DFT results

Zn5STe4 (R3m) by HSE06 hybrid DFT -> computed widest gap near the Fermi level 1.457 eV, computed gap between filled and empty levels 1.457 eV
ordered SnS1.4Se0.6 (Cm), 2D form, N = 2 layers by PBE+D3(BJ) -> cleavage energy 0.4 J/m2
YScInN3 (P3m1), neutral vacancy on the In sublattice, 24-atom supercell, elemental reference states by DFT-LDA (remark: doubtful: it includes the strain energy of another functional's geometry) -> formation energy 5.4 eV
Hf3ZrMo2N6 (R3), Nb-on-Zr substitution, sublattice concentration 1/4 by r2SCAN meta-GGA -> substitution energy 0.3 eV